{"compound": "triclinic C10H14O4Pt", "space_group": "P-1", "method": "TASK", "remark": "doubtful", "direction-averaged hole mass m_h (harmonic mean) [m₀]": 3.159}
{"compound": "monoclinic C8H20AuF6N4P", "space_group": "C2/m", "method": "r2SCAN+D3(BJ)", "remark": "doubtful", "direction-averaged hole mass m_h (harmonic mean) [m₀]": 3.745}
{"compound": "monoclinic AuH2LiS2", "space_group": "Pm", "method": "PBEsol", "direction-averaged hole mass m_h (harmonic mean) [m₀]": 0.323}
{"compound": "tetragonal Ag2MgSiTe4", "space_group": "I-42m", "system": "under uniaxial strain of -0.5% in the [110] direction", "method": "N12", "direction-averaged hole mass m_h (harmonic mean) [m₀]": 0.254, "strain energy per atom [meV per atom]": 0.118, "longitudinal stress in uniaxial tension (+) or compression (−) [GPa]": -0.212}